Simulation summary

Within HSE06, LuP5Y4 in I4/m (+2% biaxial strain parallel to (001)) is found to have an electronic density of states near the Fermi level (within about 0.2 eV) of 0.040 states/eV per atom.